Compound & Space group & Method & Remark & Formation energy [eV per atom] & experiment \\
\hline
SrSc$_{2}$NbO$_{6}$ & Pmc2$_{1}$ & r²SCAN & doubtful: it includes the strain energy of another functional's geometry & -3.28 & - \\
Cu3Sb2 & Pn-3m & PBE & - & 0.41 & - \\
ordered SrHf$_{0.5}$Ti$_{0.5}$O$_{3}$ & Amm2 & PBE & - & -3.26 & - \\
Mn$_{3}$Co$_{6}$Ga$_{2}$Si & I4/mmm & PBEsol & - & -0.34 & - \\
rhombohedral K₄PbCTe & R3m & PET-OMat-S+D3(BJ) (machine-learned potential) & - & 0.07 & - \\
CuZnO$_{2}$ & P$\bar{6}$m2 & PBE & - & -0.86 & - \\
ordered W$_{0.5}$Mo$_{0.5}$N & P$\bar{3}$m1 & WC & - & -0.73 & - \\
AsPN2Cl4 & Cm & PET-OMat-S+D3(BJ) (machine-learned potential) & - & -0.52 & - \\
germanium(IV) selenide & P4$_{2}$/nmc & PBE+D3 & - & -0.21 & GeSe2 (phase not stated): formation enthalpy -93.2 kJ/mol (single crystal, 298.15 K, mean of two discrepant calorimetric methods, uncertainty 12 kJ/mol, fluorine combustion) \\
ScZrCo4 & F-43m & revPBE & doubtful: it includes the strain energy of another functional's geometry & -0.26 & - \\
In3GaPAs3 & Pm & SCAN & - & -0.32 & - \\
BT2 & C2 & PBEsol & - & -3.21 & - \\
ordered Hf$_{0.5}$Zr$_{0.5}$Se$_{2}$ & P$\bar{4}$m2 & SCAN & - & -1.19 & - \\
ordered Mg$_{0.25}$Hg$_{0.5}$Zn$_{0.25}$S & Pmm2 & MACE-MPA-0 (machine-learned potential) & - & -0.61 & - \\
ordered Na$_{0.8}$Li$_{0.2}$H & I4/mmm & PBE & - & -0.21 & - \\
ordered RuGe$_{0.25}$Si$_{0.75}$ & R3 & SevenNet-l3i5 (machine-learned potential) & - & -0.55 & - \\
HfMoS4 & P-6m2 & BLYP & doubtful: it includes the strain energy of another functional's geometry & -0.98 & - \\
Cu$_{2}$MgMn$_{3}$O$_{8}$ & R$\bar{3}$m & PBE & - & -1.60 & - \\
Y$_{4}$P$_{3}$F$_{3}$ & P2/m & PBE & - & -2.39 & - \\
Sr$_{2}$ZrSnO$_{6}$ & I4/m & optB88-vdW & - & -3.13 & - \\
lanthanum silver oxysulfide & P3m1 & PBEsol & - & -1.77 & - \\
ordered Cd$_{0.2}$Mg$_{0.8}$S & R3m & SevenNet-0 (machine-learned potential) & - & -1.26 & - \\
NiAs-type zirconium monotelluride & - & LAK & - & -0.78 & - \\
SbB$_{3}$N$_{4}$ & P$\bar{6}$m2 & PET-OMat-S (machine-learned potential) & doubtful: it includes the strain energy of another functional's geometry & 1.09 & - \\